Computed values

Ta₂Al₃C₄ (tantalum aluminum carbide) (P6₃/mmc), -1% axial strain in the [1-100] direction by r2SCAN meta-GGA => a-axis length 3.260 Å, unit-cell parameter c 21.55 Å, ρ 8.167 g/cm^3, mean nearest-neighbour (NN) spacing 2.042 Å, shortest Ta–X distance (X in the first shell) 2.197 Å, distance from Ta to its farthest first-shell neighbor 2.450 Å
HfZrTiO6 (P3m1) by DFT (PBEsol) => a-axis length 3.529 Å, unit-cell parameter c 8.495 Å, ρ 7.495 g/cm^3, mean nearest-neighbour (NN) spacing 2.105 Å
ordered In₀.₄Ga₀.₆As (R3m), (0001) biaxial strain, ε = +2% by DFT (PBE) => a-axis length 4.277 Å, unit-cell parameter c 50.95 Å, ρ 5.020 g/cm^3, mean nearest-neighbour (NN) spacing 2.548 Å, shortest In–X distance (X in the first shell) 2.643 Å, distance from In to its farthest first-shell neighbor 2.678 Å
SiSn (Fmmm), -1.2% biaxial strain in the (010) plane by DFT (PBEsol) => a-axis length 4.082 Å, b 10.05 Å, unit-cell parameter c 10.86 Å, ρ 4.375 g/cm^3, mean nearest-neighbour (NN) spacing 2.501 Å, shortest Sn–X distance (X in the first shell) 2.606 Å
W₄N₃ (tungsten nitride) (I4/mmm), P = 4 GPa by r2SCAN meta-GGA => a-axis length 4.232 Å, unit-cell parameter c 8.628 Å, ρ 16.71 g/cm^3, mean nearest-neighbour (NN) spacing 2.124 Å, shortest N–X distance (X in the first shell) 2.116 Å, distance from N to its farthest first-shell neighbor 2.157 Å
Nb-Mn-Ir-Ni compound NbMnIrNi (Pmm2), +1% axial strain in the [100] direction by DFT (PBEsol) => a-axis length 2.757 Å, b 3.669 Å, unit-cell parameter c 5.356 Å, ρ 12.22 g/cm^3, mean nearest-neighbour (NN) spacing 2.579 Å, shortest Mn–X distance (X in the first shell) 2.607 Å
Pb₂CdAs₂ (lead cadmium arsenide) (Cmc2₁) by DFT (PBE) => a-axis length 4.442 Å, b 16.52 Å, unit-cell parameter c 7.789 Å, ρ 7.862 g/cm^3, mean nearest-neighbour (NN) spacing 2.853 Å, shortest Pb–X distance (X in the first shell) 2.983 Å
CdSnO₃ (cadmium tin oxide) (C2/m) by DFT (PBEsol) => a-axis length 13.94 Å, b 3.290 Å, unit-cell parameter c 6.314 Å, ρ 6.638 g/cm^3, mean nearest-neighbour (NN) spacing 2.050 Å, angle between the a and c axes of the conventional cell 105.3 ° [lab value: CdSnO3 (perovskite type, Pnma): density = 7.615 g/cm³ (X-ray cell volume)]